{"formula": "freestanding ZrO2 membrane with (101) faces and 8 cation layers, derived from the polar oIII polymorph (Pca2_1)", "case": "polar axis c, with 1 × (Cl⁻ added on the positive face and H⁺ added on the negative face) per 37 Å² cell", "xc": "PBEsol on r2SCAN+rVV10 geometries", "remark": "not checked against measurements; the bare film is only metastable", "energy change from the bare film (per pair of charges put on the faces, taking up HCl, negative if favorable) [eV]": -3.344}
{"formula": "a free-standing (011) film of 4 cation layers cut from polar orthorhombic (Pca21) Hf0.5Zr0.5O2", "case": "polar axis c, Hf and Zr in alternate planes, 1×2 cell, with 1 × (O²⁻ added on the positive face and O²⁻ taken off on the negative face) per 75 Å² cell, faces named by its polarization as cut", "xc": "one-shot HSE06 on r2SCAN+rVV10 orbitals and geometries", "remark": "not checked against measurements; the film left that phase as it relaxed, and what it became depends on the search; the bare film is only metastable", "energy change from the bare film (per pair of charges put on the faces, negative if favorable) [eV]": -2.764}